Calculated properties

Compound, Symmetry, System, Method, Computed gap between filled and empty levels [eV], Net spin moment of the cell [μB], Largest spin moment on one atom [μB]
trigonal Bi3STe2, P-3m1, "Nb at the Bi position (NbBi) (next to 3 S), 1 out of 18", DFT-HSE06, 0.117, 2, 1.014